{"formula": "SnCu₂Te₃", "sg": "Imm2", "case": "(010)-plane biaxial strain: +2%", "xc": "HSE12s", "remark": "doubtful", "calculated band-gap energy [eV]": 0.30}
{"formula": "AsSb₃Se₃Te₃", "sg": "Pm", "xc": "r²SCAN+rVV10", "remark": "without LO-TO splitting", "highest Γ-point phonon frequency [1/cm]": 207}
{"formula": "VTiGe", "sg": "I4/mmm", "case": "-0.5% strain applied along the [100] axis", "xc": "MACE-MPA-0 (machine-learned potential)", "strain energy [meV atom⁻¹]": 0.136, "applied uniaxial stress (σ > 0 for tension) [GPa]": -0.584}
{"formula": "PdV", "sg": "P2/m", "xc": "r²SCAN+rVV10", "formation energy [eV/atom]": -0.20}